Computed values

| Formula | Symmetry | System | Method | Remark | Surface energy per unit area [J/m^2] |
|---|---|---|---|---|---|
| corundum-type In$_{2}$O$_{3}$(11$\bar{2}$0) surface | R$\bar{3}$c, rhombohedral | 11.0 Å thin film | PBEsol | - | 1.4 |
| MnCoSn4 | I422 | (100) surface, 12.9 Å film | MACE-MPA-0 (machine-learned potential) | - | 0.7 |
| GaMgAs(001) surface | C2, monoclinic | 15.0 Å thin film | HSE12 | doubtful: it includes the strain energy of another functional's geometry | 0.3 |
| Nb$_{2}$ScSi$_{2}$(100) surface | P4/mbm, tetragonal | 13.7 Å thin film | HISS | doubtful: it includes the strain energy of another functional's geometry | 2.9 |